Calculated properties

Compound  Symmetry  Case  Functional  Remark  Result
NaLi3SiO4  I41/a  interstitial O  r2SCAN with HSE06 band edges  -  (+/0) thermodynamic transition level above the valence band edge 0.97 eV; (+/0) thermodynamic transition level below the conduction band edge 5.50 eV; (0/-) thermodynamic transition level above the valence band edge 3.03 eV; (0/-) thermodynamic transition level below the conduction band edge 3.44 eV; (-/2-) thermodynamic transition level above the valence band edge 4.21 eV; (-/2-) thermodynamic transition level below the conduction band edge 2.27 eV
La2Rh2In  P4/mbm  -  r2SCAN  -  volume per atom 23.4 Å3/atom
Ni(O2)2F2(110)  Pca21  terminated by O over O and O  r2SCAN+rVV10  -  surface energy σ 0.09 J/m²
ErCd3  Cmcm  dilute-limit Ni incorporation  r2SCAN  it replaces Cd  enthalpy of solution at saturation 0.83 eV; solute-induced volume change -11.3 Å³ per solute atom
K4P2S6·4H2O(001)  P21/c  terminated by O (out of SO) over S (out of SO) and 2 H, from the bulk band edges  HSE06  -  electron affinity 1.52 eV
Pb0.938Cr0.062S  Fm-3m  randomly mixed alloy  r2SCAN+rVV10  -  average sphere-integrated spin moment magnitude per Cr atom 3.49 Bohr magnetons
cubic diamond (carbon)  -  carbon self-interstitial next to tin at a substitutional site (C_i–Sn_C)  r2SCAN  Sn_C–C_i(-1) may not be converged  binding energy (positive if bound) for Sn_C^0 + C_i^- → (Sn_C-C_i)^- 3.18 eV
ordered MgSn0.5Si0.5As2  I-4  antisite tin on the magnesium sublattice (SnMg), position 2a, x/a = 0, y/b = 0, z/c = 0  r2SCAN+rVV10 with HSE06 band edges  -  zero-phonon line energy E_ZPL for capture of a hole by the defect with charge +1 1.20 eV; Franck–Condon shift for hole capture at charge +1 0.20 eV; mean phonon energy E_ph for capture of a hole by the +1 charge state 24 meV; Huang–Rhys factor S (lower bound, hole capture, q = +1) 8.2; crossing-point barrier for nonradiative multiphonon hole capture by the center in charge state +1 1.27 eV; emission peak energy for radiative hole capture in charge state +1 1.01 eV
Sc2Ni3Si  P63/mmc  (0001) surface, ending in half a plane of Sc over 3 Ni  r2SCAN  -  WF 3.15 eV
monoclinic hafnia  P21/c  oxygen self-interstitial next to titanium substituting for hafnium (O_i–Ti_Hf)  PBE0  -  (2+/+) thermodynamic transition level above the valence band edge 1.40 eV; (+/0) thermodynamic transition level above the valence band edge 1.57 eV; (0/2-) thermodynamic transition level above the valence band edge 2.75 eV; (2-/3-) thermodynamic transition level above the valence band edge 4.46 eV; (3-/4-) thermodynamic transition level above the valence band edge 5.95 eV
MnW2Se2S4(100)  Pc  terminated by S over W, S and S, from the bulk band edges  HSE06  -  ionization energy 5.02 eV
Cu6Zn3Sn3Se4S8  Cm  Li on Zn's site, site 2a at 0.84 0 0.17  r2SCAN with HSE06 band edges  -  (0/-) thermodynamic transition level above the valence band edge 0.05 eV; (0/-) thermodynamic transition level below the conduction band edge 0.88 eV